Computed values

HISS run on (V_O + H) complex near the interface of an amorphous Al2O3 layer on ZnO(11-20), located in ZnO, interface 1 at a distance of 0.5 Å (remark: one site in one model; shallow levels aren't counted; the passivant doesn't stay bonded at the defect; its depth differs with its charge) finished: stable defect charge at EF − EV = 0, with EV that of ZnO = 3 e, lowest-energy charge state with the Fermi level at the ZnO CBM = 1 e